First-principles data

## MgSbTe2I in C2/m
r²SCAN results
volume: 34 Å³/atom

## SrRh₂S₆ in No. 162
GGA-PBEsol results
density: 4.644 g/cm³
mean distance to the nearest neighbour: 2.375 Å
lattice constant a: 6.623 Å
lattice constant c: 4.574 Å
mean distance from the S site to its 2 nearest neighbours: 2.336 Å